Crystal	Space group	Functional	Remark	Alloy formation enthalpy from the Fm3̄m parent compounds Ca₆HfS₈ and Ca₆HfSe₈ [meV per atom]
Ca6HfSe2S6	Fm-3m	r2SCAN0	doubtful: it includes the strain energy of another functional's geometry	12.01